First-principles data

Formula, Symmetry, System, Theory, Remark, Result
amorphous SiO2 with 4.1 OH/nm², -, "reaction OH* + Hhfac → hfac* + H2O (Hhfac = hexafluoroacetylacetone (enol)), 1.45 nm² supercell, gas pressure 10 Pa", transition-state theory on r2SCAN+rVV10, not checked against measurements; one patch of a glass that a learned potential made; the slab has a lower form, "E_a for desorption of the gaseous product (Arrhenius, 250 °C) 0.27 eV; log10 of the pre-exponential of the product desorption step in s⁻¹ at 250 °C 14.9; log10 of the rate coefficient for desorption of the gaseous product in s⁻¹ at 250 °C 12.2"
an isolated pair of neutral K and Sb atoms, -, "lowest electronic state found, positive if the Sb end is positive", scalar-relativistic r2SCAN, -, dipole moment function μ(R) at R = 1.2 Å -6.27 D; dipole moment function μ(R) at R = 1.3 Å -6.37 D; dipole moment function μ(R) at R = 1.4 Å -6.38 D; dipole moment function μ(R) at R = 1.5 Å -6.37 D; dipole moment function μ(R) at R = 1.6 Å -6.37 D; dipole moment function μ(R) at R = 1.8 Å -6.42 D
aluminum nitride (AlN), P63mc, "ordered substitutional alloy with Ga occupying 1/4 of the Al sites, B4 parent lattice, cell formula Al3GaN4, cell symmetry P3m1, total charge 0, complete (0001) planes of Ga, [0001] tensile test under uniaxial stress conditions", r2SCAN, -, volume change at 15% tensile strain 12.2 %; volume change at 16.2% tensile strain 13.5 %; volume change at 17.5% tensile strain 15.0 %
rupture of the Ge–H bond in GeH(GeH3)2-H (a cluster representing germanium) on reaction with HF2⁻ in aqueous medium, -, "1 further explicit water, etchant at 1 mol/L, direct path with no adduct", ωB97M-V/C-PCM//B3LYP-D4, "this method missed its lab check; with so few waters the separated reactants lie too high, so the etchant seems too reactive", Gibbs free energy of association of the separated reactants into the reactant complex at 25 °C 40.3 kJ mol⁻¹; G(TS) − ΣG(isolated reactants) at 25 °C for Ge–F formation and Ge–H scission with H transfer 140.4 kJ mol⁻¹; free energy of the product complex with respect to the isolated reactants at 25 °C 23.4 kJ mol⁻¹
isolated slab with 5 metal-atom layers built from bulk P42/nmc Hf0.5Zr0.5O2 in the (101) orientation, -, "orientation given in the axes of a 3.6 × 3.6 × 5.2 Å cell, Hf planes alternating with Zr planes, 5 H2O per surface, in-plane cell area 45 Å²", r2SCAN+rVV10, not checked against measurements; some molecules are loosely bound and turn easily; sensitive to the arrangement of H, "magnitude of the vacuum-level step across the film 0.89 eV; ionisation energy change ΔIE from the bare film (bulk band-edge reference, two-face average) -1.82 eV"
gas-phase dissociative electron attachment e⁻ + Ti(NMe2)2 → Ti(NMe2) + NMe2⁻, -, -, PBE0-D3(BJ)//ωB97X-D3(BJ), not checked against measurements; a ground state's spin is unsure, "E_th (thermochemical, 0 K) 3.03 eV"
reaction Al(hfac)(CH3)2* → Al(hfac)(CH3)* + CH3* on Rh(111), -, hfac: hexafluoroacetylacetonate, rev-vdW-DF2, "the barrier may be far too high, as the path may not begin at the reactant's lowest pose; the path may not begin at the reactant's pose", TS Al···C distance (bond cleavage) 2.08 Å; TS imaginary mode frequency with a frozen slab (absolute value) 65 1/cm; net Bader charge of the adsorbate at the transition state -0.64 e; ZPE(TS) − ZPE(reactant state) 0.00 eV
"Ga and Gd co-doped wurtzite AlN (16.7% and 16.7% of cation sites, respectively)", -, "zero stress, one Al32Ga8Gd8N48 special quasirandom structure (SQS), single-domain", HSE06, the same calculation in r2SCAN+rVV10 missed its lab check, "piezoelectric tensor component d33 7.5 pm/V; piezoelectric tensor component d31 -3.3 pm/V; piezoelectric tensor component d15 -4.3 pm/V; effective piezoelectric coefficient d33,f of a clamped film along c 5.03 pm/V"